orthorhombic FeCuBC in Amm2 was studied in PET-OMat-S (machine-learned potential) (remark: not the ground state), where its K0 equals 160 GPa.
tetragonal TiMo3Co8 in P-4m2 was studied in MACE-MPA-0 (machine-learned potential), where its volume equals 12.2 Å³/atom.
Within BLYP, a free-standing 2D crystal of Mo2ReS6 is found to have a calculated band gap of 0.00 eV.
Within PET-OMat-S (machine-learned potential), InN (indium(III) nitride) (biaxially strained by +2.4% in the (0001) plane) is found to have a total energy per atom referenced to zero strain of 12.68 meV atom⁻¹ and an avg. in-plane stress (+ = tension) of 5.206 GPa.
Ni3Pd in Fm-3m was studied in DFT-PBE (remark: without LO-TO splitting), where its highest-frequency Γ mode without LO–TO splitting equals 225 cm^-1.
Within PET-OMat-S+D3(BJ) (machine-learned potential), In3GaS4 in P3m1 (remark: without LO-TO splitting) is found to have a highest-frequency Γ mode without LO–TO splitting of 306 cm^-1.
Within DFT-PBEsol, orthorhombic RhCu3 in Cmmm is found to have a volume of 12.0 Å³/atom.
Within DFT-r2SCAN, orthorhombic ZrNbZn2 in Amm2 is found to have a volume of 17.5 Å³/atom.
Within mBJ, tetragonal Sn2InTaO6 in P4/mmm is found to have a conduction-band effective mass of 0.32 mₑ.
ZrTiN2O in Cc was studied in DFT (LDA), where its conduction-band effective mass equals 1.31 mₑ.
tetragonal Pb2ZrTiO6 (PZT 50/50) in I4mm was studied in DFT-HSE06, where its calculated minimum direct band gap equals 3.823 eV.
Within DFT-r2SCAN, hexagonal KZnP in P63/mmc (biaxially strained by -1% in the (0001) plane) is found to have a wavenumber of the lowest-lying optical phonon at the Brillouin zone centre (negative if imaginary) of 59.66 cm^-1.